vdW-DF-C09 run on V4SnC2Se (P-6m2) finished: density of states within about 0.4 eV of the Fermi level = 0.744 states/eV per atom
GGA-PBEsol run on TiCu₈ (I4/mmm, tetragonal) finished: density of states within about 0.4 eV of the Fermi level = 0.648 states/eV per atom